We ran transition-state theory on HSE06-D3(BJ)//r2SCAN+rVV10 on tricarbonyl(trimethylenemethane)ruthenium adsorbed on a full inhibitor layer of ethanol (bound by EtOH + OH* → C2H5O* + H2O; 3.4 per nm²) on amorphous MoO3 with 4.1 OH/nm² (model of the native oxide on Mo) (1.46 nm² cell) (remark: not checked against measurements; one patch of a glass that a learned potential made; with estimated vibrations) and found that its Arrhenius desorption activation energy of the intact molecule at 250 °C is 0.65 eV, its log10(k_des/s⁻¹) for molecular desorption at 150 °C is 9.8, its log10(k_des/s⁻¹) for molecular desorption at 250 °C is 11.3 and its log10(k_des/s⁻¹) for molecular desorption at 350 °C is 12.3.

We ran transition-state theory on rev-vdW-DF2//r2SCAN+rVV10 on tricarbonyl(2,3-dimethylbutadiene)ruthenium adsorbed on bare NiAl(110) (0.92 nm² cell) (remark: not checked against measurements; the adsorbed molecule has a nearly broken bond) and found that its Arrhenius desorption activation energy of the intact molecule at 250 °C is 1.16 eV, its log10(k_des/s⁻¹) for molecular desorption at 150 °C is 6.1, its log10(k_des/s⁻¹) for molecular desorption at 250 °C is 8.8, its log10(k_des/s⁻¹) for molecular desorption at 350 °C is 10.5 and its log10(k_des/s⁻¹) for molecular desorption at 450 °C is 11.8.

When HfCl4 adsorbed on a full inhibitor layer of aniline (bound by aniline → C6H6N* + ½ H2; 3.9 per nm²), less one molecule per cell, on 0.50 ML O/Mo(110) in the (2×1) phase (3-fold hollow sites) (1.82 nm² cell) is calculated with transition-state theory on r2SCAN+rVV10 (remark: not checked against measurements; it binds more strongly between the inhibitors; rates may be too high at low temperature; with estimated vibrations), the Arrhenius desorption activation energy of the intact molecule at 250 °C is 0.56 eV, the log10 of the attempt frequency for molecular desorption in s⁻¹ at 250 °C is 16.5, the log10(k_des/s⁻¹) for molecular desorption at 150 °C is 9.8, the log10(k_des/s⁻¹) for molecular desorption at 250 °C is 11.1 and the log10(k_des/s⁻¹) for molecular desorption at 350 °C is 11.9.

When HfCl4 adsorbed on a full inhibitor layer of (dimethylamino)trimethylsilane (bound by SiMe3(NMe2) → SiC5H14N* + ½ H2; 2.0 per nm²), less one molecule per cell, on clean (111) surface of rhodium (0.99 nm² cell) is calculated with transition-state theory on optB88-vdW//r2SCAN+rVV10 (remark: not checked against measurements; its electronic state is in doubt; r2SCAN+rVV10's magnetism here may be an artefact; with estimated vibrations), the Arrhenius desorption activation energy of the intact molecule at 250 °C is 1.97 eV, the log10(k_des/s⁻¹) for molecular desorption at 150 °C is -6.0, the log10(k_des/s⁻¹) for molecular desorption at 250 °C is -1.5 and the log10(k_des/s⁻¹) for molecular desorption at 350 °C is 1.5.

We ran transition-state theory on HSE06-D3(BJ)//r2SCAN+rVV10 on H2O adsorbed on a full inhibitor layer of isopropanol (bound by iPrOH + OH* → C3H7O* + H2O; 5.0 per nm²) on amorphous HfO2 with 6.7 OH per nm² (1.19 nm² cell) (remark: r2SCAN+rVV10 missed its lab check on layers' densities and losses; one patch of a glass that a learned potential made) and found that its Arrhenius desorption activation energy of the intact molecule at 250 °C is 0.60 eV, its log10(k_des/s⁻¹) for molecular desorption at 150 °C is 9.4, its log10(k_des/s⁻¹) for molecular desorption at 250 °C is 10.8, its log10(k_des/s⁻¹) for molecular desorption at 350 °C is 11.7 and its log10(k_des/s⁻¹) for molecular desorption at 450 °C is 12.4.

We ran transition-state theory on optB88-vdW//r2SCAN+rVV10 on MoO2Cl2 adsorbed on a full inhibitor layer of (dimethylamino)trimethylsilane (bound by SiMe3(NMe2) → SiC3H9* + C2H6N*; 1.2 per nm²), less one molecule per cell, on 0.50 ML O/W(110) in the (2×1) phase (3-fold hollow sites) (1.70 nm² cell) (remark: not checked against measurements; with estimated vibrations) and found that its Arrhenius desorption activation energy of the intact molecule at 400 °C is 1.88 eV, its log10(k_des/s⁻¹) for molecular desorption at 250 °C is 0.1, its log10(k_des/s⁻¹) for molecular desorption at 400 °C is 4.2 and its log10(k_des/s⁻¹) for molecular desorption at 550 °C is 6.7.

When bis(N,N'-diisopropylacetamidinato)manganese adsorbed on amorphous SiO2 with 4.1 OH/nm² (1.45 nm² cell) is calculated with transition-state theory on ωB97M-V//r2SCAN+rVV10 (remark: not checked against measurements; one patch of a glass that a learned potential made; the slab has a lower form), the Arrhenius desorption activation energy of the intact molecule at 250 °C is 1.84 eV, the log10(k_des/s⁻¹) for molecular desorption at 150 °C is -0.3, the log10(k_des/s⁻¹) for molecular desorption at 250 °C is 3.9, the log10(k_des/s⁻¹) for molecular desorption at 350 °C is 6.7 and the log10(k_des/s⁻¹) for molecular desorption at 450 °C is 8.7.

We ran transition-state theory on optB88-vdW//r2SCAN+rVV10 on tricarbonyl(trimethylenemethane)ruthenium adsorbed on a full inhibitor layer of pyridine (bound by pyridine → C5H4N* + ½ H2; 4.2 per nm²), less one molecule per cell, on clean (111) surface of platinum (1.67 nm² cell) (remark: not checked against measurements; it binds more strongly between the inhibitors; with estimated vibrations) and found that its Arrhenius desorption activation energy of the intact molecule at 250 °C is 0.61 eV, its log10(k_des/s⁻¹) for molecular desorption at 150 °C is 10.3, its log10(k_des/s⁻¹) for molecular desorption at 250 °C is 11.7 and its log10(k_des/s⁻¹) for molecular desorption at 350 °C is 12.6.

When MoO2Cl2 adsorbed on a full inhibitor layer of acetic acid (bound by AcOH → C2H3O2* + ½ H2; 5.2 per nm²), less one molecule per cell, on bare cubic TaN(100), distorted (1.54 nm² cell) is calculated with transition-state theory on r2SCAN+rVV10 (remark: not checked against measurements; its electronic state is in doubt; the ideal slab's distortion is peculiar to this cell; with estimated vibrations), the Arrhenius desorption activation energy of the intact molecule at 400 °C is 4.20 eV, the log10 of the attempt frequency for molecular desorption in s⁻¹ at 400 °C is 19.8, the log10(k_des/s⁻¹) for molecular desorption at 250 °C is -20.7, the log10(k_des/s⁻¹) for molecular desorption at 400 °C is -11.6 and the log10(k_des/s⁻¹) for molecular desorption at 550 °C is -5.9.

When bis(ethylcyclopentadienyl)ruthenium adsorbed on a full inhibitor layer of benzenethiol (bound by PhSH → C6H5S* + ½ H2; 1.9 per nm²), less one molecule per cell, on bare Ru(0001) (1.57 nm² cell) is calculated with transition-state theory on rev-vdW-DF2//r2SCAN+rVV10 (remark: not checked against measurements; the inhibitors move aside, over an unknown barrier; with estimated vibrations), the Arrhenius desorption activation energy of the intact molecule at 250 °C is 2.07 eV, the log10(k_des/s⁻¹) for molecular desorption at 150 °C is -6.2, the log10(k_des/s⁻¹) for molecular desorption at 250 °C is -1.4 and the log10(k_des/s⁻¹) for molecular desorption at 350 °C is 1.7.

We ran transition-state theory on rev-vdW-DF2//r2SCAN+rVV10 on MoCl5 adsorbed on a full inhibitor layer of trimethoxy(propyl)silane (bound by Si(nPr)(OMe)3 → SiC6H15O3* + ½ H2; 1.4 per nm²), less one molecule per cell, on clean (0001) surface of cobalt (1.47 nm² cell) (remark: not checked against measurements; its electronic state is in doubt; with estimated vibrations) and found that its Arrhenius desorption activation energy of the intact molecule at 400 °C is 4.12 eV, its log10(k_des/s⁻¹) for molecular desorption at 250 °C is -21.8, its log10(k_des/s⁻¹) for molecular desorption at 400 °C is -12.9 and its log10(k_des/s⁻¹) for molecular desorption at 550 °C is -7.3.

We ran transition-state theory on HSE06-D3(BJ)//r2SCAN+rVV10 on bis(ethylcyclopentadienyl)ruthenium adsorbed on a full inhibitor layer of 3-hexyne (bound by hexyne + H* → C6H11*; 2.8 per nm²) on OH-covered Cu2O(100) (5.6 bridging OH per nm²), a model for native Cu oxide (1.43 nm² cell) (remark: not checked against measurements; with estimated vibrations) and found that its Arrhenius desorption activation energy of the intact molecule at 250 °C is 0.64 eV, its log10(k_des/s⁻¹) for molecular desorption at 150 °C is 10.6, its log10(k_des/s⁻¹) for molecular desorption at 250 °C is 12.1 and its log10(k_des/s⁻¹) for molecular desorption at 350 °C is 13.1.